With transition-state theory on rev-vdW-DF2//r2SCAN+rVV10, we obtain for the reaction [C2H3O2]* + Mo(NtBu)2(NMe2)2 → NMe2* + [C2H3O2]Mo(NtBu)2(NMe2) (Mo(NtBu)2(NMe2)2 = bis(tert-butylimido)bis(dimethylamido)molybdenum) at a full inhibitor layer of acetic acid (bound by AcOH + OH* → C2H3O2* + H2O; 3.4 per nm²) on amorphous SiO2 with 4.1 OH per nm² (1.45 nm² cell, gas at 10 Pa) (remark: not checked against measurements; from a constrained structure, not a true saddle; one patch of a glass that a learned potential made; the slab has a lower form; with estimated vibrations) a log10 of the net rate per site in s⁻¹, ignoring competing reactions (150 °C) of -12.2, a log10 of the net rate per site in s⁻¹, ignoring competing reactions (250 °C) of -10.7 and a log10 of the net rate per site in s⁻¹, ignoring competing reactions (350 °C) of -9.7.
Calculations on the reaction [C2H3O2]* + Mo(CO)6 → [C2H3O2]Mo(CO)5* + CO at a full inhibitor layer of acetic acid (bound by AcOH + OH* → C2H3O2* + H2O; 5.4 per nm²), less one molecule per cell, on amorphous Al2O3 with 7.2×10¹⁴ OH/cm² (1.11 nm² cell, gas at 10 Pa) with transition-state theory on optB88-vdW//r2SCAN+rVV10 (remark: not checked against measurements; one patch of a glass that a learned potential made; the reference layer relaxed to a lower form; the slab has a lower form; with estimated vibrations) yield a log10 of the net rate per site in s⁻¹, ignoring competing reactions (150 °C) of -5.0, a log10 of the net rate per site in s⁻¹, ignoring competing reactions (250 °C) of -4.1 and a log10 of the net rate per site in s⁻¹, ignoring competing reactions (350 °C) of -3.5.
Calculations on the reaction Ru(tmm)(CO)3 → Ru(tmm)(CO)3* (between the inhibitors; Ru(tmm)(CO)3 = tricarbonyl(trimethylenemethane)ruthenium) at a full inhibitor layer of (dimethylamino)trimethylsilane (bound by SiMe3(NMe2) → SiC5H14N* + ½ H2; 1.9 per nm²) on clean (0001) facet of Ru (1.57 nm² cell, gas at 10 Pa) with transition-state theory on rev-vdW-DF2//r2SCAN+rVV10 (remark: not checked against measurements; from a constrained structure, not a true saddle; the inhibitors move aside, over an unknown barrier; the top may be a constrained point on the way into the layer; with estimated vibrations) yield a log10 of the net rate per site in s⁻¹, ignoring competing reactions (150 °C) of -16.6, a log10 of the net rate per site in s⁻¹, ignoring competing reactions (250 °C) of -13.7 and a log10 of the net rate per site in s⁻¹, ignoring competing reactions (350 °C) of -11.7.
Calculations on the reaction Hf(NMe2)4 → C8H23HfN4* + H* (by C-H scission; Hf(NMe2)4 = tetrakis(dimethylamido)hafnium) at a full inhibitor layer of 1-hexyne (bound by BuCCH → C6H9* + ½ H2; 5.4 per nm²) on bare W(110) (1.48 nm² cell, gas at 10 Pa) with transition-state theory on optB88-vdW//r2SCAN+rVV10 (remark: not checked against measurements; from a constrained structure, not a true saddle; the final products' energy is unknown; with estimated vibrations) yield a log10 of the net rate per site in s⁻¹, ignoring competing reactions (150 °C) of -56.1, a log10 of the net rate per site in s⁻¹, ignoring competing reactions (250 °C) of -46.7 and a log10 of the net rate per site in s⁻¹, ignoring competing reactions (350 °C) of -40.2.
With transition-state theory on r2SCAN+rVV10, we obtain for the reaction MoO2Cl2 → MoO2Cl* + Cl* at a full inhibitor layer of aniline (bound by aniline → C6H6N* + ½ H2; 4.5 per nm²), less one molecule per cell, on clean TiN(100) surface (1.78 nm² cell, gas at 10 Pa) (remark: not checked against measurements; the product can fall back, so it assumes a further step that takes 1 s; with estimated vibrations) a log10 of the net rate per site in s⁻¹, ignoring competing reactions (250 °C) of -6.7, a log10 of the net rate per site in s⁻¹, ignoring competing reactions (400 °C) of -5.0 and a log10 of the net rate per site in s⁻¹, ignoring competing reactions (550 °C) of -3.9.
With transition-state theory on optB88-vdW//r2SCAN+rVV10, we obtain for the reaction [CH3S]* + HfCp(NMe2)3 → NMe2* + [CH3S]Hf(C5H5)(NMe2)2 (HfCp(NMe2)3 = (cyclopentadienyl)tris(dimethylamido)hafnium) at a full inhibitor layer of methanethiol (bound by MeSH + OH* → CH3S* + H2O; 3.3 per nm²) on amorphous HfO2 with 6.7×10¹⁴ OH/cm² (1.19 nm² cell, gas at 10 Pa) (remark: not checked against measurements; from a constrained structure, not a true saddle; one patch of a glass that a learned potential made; the true top may be higher; with estimated vibrations) a log10 of the net rate per site in s⁻¹, ignoring competing reactions (150 °C) of -1.4, a log10 of the net rate per site in s⁻¹, ignoring competing reactions (250 °C) of -2.5 and a log10 of the net rate per site in s⁻¹, ignoring competing reactions (350 °C) of -3.2.
With transition-state theory on optB88-vdW//r2SCAN+rVV10, we obtain for the reaction C2F3O2* + H* → CHF3 + CO2* at a full inhibitor layer of CF3COOH (bound by CF3COOH + NH2* → C2O2F3* + NH3; 3.4 per nm²) on NH2/NH-terminated amorphous Si3N4 (4.3 NH2/nm², 4.3 NH/nm²) (1.16 nm² cell) (remark: r2SCAN+rVV10 missed its lab check on layers' densities and losses; its edge-sharing tetrahedra may be unusually reactive; one patch of a glass that a learned potential made; the loss may only thin the layer; the slab has a lower form) a log10 of the net rate per site in s⁻¹, ignoring competing reactions (150 °C) of -18.0, a log10 of the net rate per site in s⁻¹, ignoring competing reactions (250 °C) of -11.9, a log10 of the net rate per site in s⁻¹, ignoring competing reactions (350 °C) of -7.8 and a log10 of the net rate per site in s⁻¹, ignoring competing reactions (450 °C) of -4.8.
Calculations on the reaction MoOF4 → MoOF3* + F* at a full inhibitor layer of bis(dimethylamino)dimethylsilane (bound by SiMe2(NMe2)2 → SiC6H17N2* + ½ H2; 2.0 per nm²), less one molecule per cell, on clean (110) facet of Mo (1.54 nm² cell, gas at 10 Pa) with transition-state theory on rev-vdW-DF2//r2SCAN+rVV10 (remark: not checked against measurements; the product can fall back, so it assumes a further step that takes 1 s; with estimated vibrations) yield a log10 of the net rate per site in s⁻¹, ignoring competing reactions (250 °C) of 2.6, a log10 of the net rate per site in s⁻¹, ignoring competing reactions (400 °C) of 2.0 and a log10 of the net rate per site in s⁻¹, ignoring competing reactions (550 °C) of 1.6.
With transition-state theory on r2SCAN+rVV10, we obtain for the reaction Ru(acac)2(CO)2 → Ru(acac)2(CO)* + CO (Ru(acac)2(CO)2 = bis(acetylacetonato)dicarbonylruthenium) on amorphous MoO3 with 4.1 OH per nm² (a model of molybdenum's native oxide) (1.46 nm² cell, gas at 10 Pa) (remark: this method missed its lab check on sticking probabilities; an upper limit; from a constrained structure, not a true saddle; its electronic state is in doubt; one patch of a glass that a learned potential made; with estimated vibrations) a log10 of the net rate per site in s⁻¹, ignoring competing reactions (150 °C) of -14.1, a log10 of the net rate per site in s⁻¹, ignoring competing reactions (250 °C) of -12.3, a log10 of the net rate per site in s⁻¹, ignoring competing reactions (350 °C) of -11.0 and a log10 of the net rate per site in s⁻¹, ignoring competing reactions (450 °C) of -10.1.
Calculations on the reaction C4H12NOSi* + H2 → C4H13NOSi + H* at a full inhibitor layer of bis(dimethylamino)dimethylsilane (bound by SiMe2(NMe2)2 + H* → SiC4H12N* + C2H7N; 2.0 per nm²) on amorphous TiO2 with 4.1×10¹⁴ OH/cm² (1.46 nm² cell, gas at 10 Pa) with transition-state theory on HSE06-D3(BJ)//r2SCAN+rVV10 (remark: r2SCAN+rVV10 missed its lab check on layers' densities and losses; one patch of a glass that a learned potential made; the loss may only thin the layer) yield a log10 of the net rate per site in s⁻¹, ignoring competing reactions (150 °C) of -21.0, a log10 of the net rate per site in s⁻¹, ignoring competing reactions (250 °C) of -15.2, a log10 of the net rate per site in s⁻¹, ignoring competing reactions (350 °C) of -11.4 and a log10 of the net rate per site in s⁻¹, ignoring competing reactions (450 °C) of -9.1.
Calculations on the reaction SiH3Me → SiH2Me* + H* (SiH3Me = methylsilane) on Cl-covered Si0.5Ge0.5(100)-(2×1) in which both atoms of every dimer carry one Cl each (1.22 nm² cell, gas at 10 Pa) with transition-state theory on ωB97M-V//r2SCAN+rVV10 (remark: r2SCAN+rVV10 missed its lab check on sticking probabilities; one random arrangement of the alloy; the product can fall back, so it assumes a further step that takes 1 s; with estimated vibrations) yield a log10 of the net rate per site in s⁻¹, ignoring competing reactions (150 °C) of -21.2, a log10 of the net rate per site in s⁻¹, ignoring competing reactions (250 °C) of -17.0, a log10 of the net rate per site in s⁻¹, ignoring competing reactions (350 °C) of -15.3 and a log10 of the net rate per site in s⁻¹, ignoring competing reactions (450 °C) of -14.9.